{"compound": "MgHgSi2P4", "space_group": "I-4", "system": "temperature: 300, mass of: Mg, mass: 200.6", "method": "Boltzmann equation in r²SCAN, with Mg's mass set to 200.6", "wave-like tunneling fraction of the lattice thermal conductivity at 300 K from the Boltzmann transport equation in r2SCAN with the mass of one element altered [%]": 1.19, "four-phonon contribution to the total scattering rate of heat-carrying phonons at 300 K with one element's mass modified (BTE, r2SCAN) [%]": 19.0, "phonon mean free path at 50% cumulative lattice thermal conductivity at 300 K (BTE, r2SCAN, one element's mass changed) [nm]": 213.5, "BTE-calculated LTC along the a axis at 300 K using r2SCAN with one element assigned a different mass [W m⁻¹ K⁻¹]": 5.93, "r2SCAN lattice thermal conductivity κ_lat in the b direction at 300 K from the Boltzmann transport equation with one element's mass altered [W m⁻¹ K⁻¹]": 5.93, "lattice thermal conductivity along the c axis at 300 K (BTE, r2SCAN, one element's mass modified) [W m⁻¹ K⁻¹]": 5.64}
{"compound": "tetragonal Ta3Te2", "space_group": "I4/mmm", "method": "r²SCAN, from the Fermi surface", "average unscreened plasma frequency [eV]": 4.19}
{"compound": "orthorhombic Cd4SeS3", "space_group": "Pmn2_1", "method": "r2SCAN meta-GGA", "lattice thermal conductivity κa at 300 K from r2SCAN BTE calculations [W m⁻¹ K⁻¹]": 7.63, "b-axis lattice thermal conductivity at 300 K from the Boltzmann transport equation with r2SCAN [W m⁻¹ K⁻¹]": 8.05, "c-axis phonon thermal conductivity κph at T = 300 K (Boltzmann transport equation, r²SCAN meta-GGA) [W m⁻¹ K⁻¹]": 8.89, "thermal-conductivity-weighted median phonon mean free path at 300 K from r2SCAN BTE calculations [nm]": 251.5, "mean κ_lat at 300 K with no phonon–isotope scattering (r2SCAN phonon BTE) [W m⁻¹ K⁻¹]": 8.36, "fractional four-phonon contribution to the inverse lifetime of heat-carrying phonons at 300 K from Boltzmann transport theory at the r2SCAN level [%]": 30.4}
{"compound": "AgCrSnSe2S2", "space_group": "Imm2", "method": "r²SCAN with the gap of HSE06, with independent particles", "k (film, λ = 365 nm)": 1.29, "thin-film refractive index (n) at λ = 365 nm": 3.26}
{"compound": "Ti3WMo2B4", "space_group": "Amm2", "method": "r2SCAN meta-GGA", "ρ [g cm⁻³]": 8.27, "energy above the convex hull of competing phases [meV/atom]": 37, "cohesive energy per atom [eV per atom]": 6.48, "N(EF) [per eV per atom]": 0.34}
{"compound": "NiBe4Al", "space_group": "F-43m", "method": "r2SCAN meta-GGA", "net spin moment [μ_B/atom]": 0.00}
{"compound": "full-Heusler Fe2TiSi", "method": "r²SCAN+rVV10", "incompressibility [GPa]": 256}
{"compound": "tetragonal Sc2GeS", "space_group": "I4_1/amd", "system": "temperature: 300", "method": "Boltzmann equation in r²SCAN", "remark": "without scattering by electrons; metallic, and in good metals electrons carry most of the heat; the lattice part leaves out scattering by electrons, so may be too high", "r2SCAN BTE lattice thermal conductivity at 300 K, averaged over x, y and z [W m⁻¹ K⁻¹]": 20.28, "lattice thermal conductivity along the least conductive direction at 300 K (r2SCAN) [W m⁻¹ K⁻¹]": 16.77, "κL,max/κL,min (r2SCAN, 300 K)": 1.31}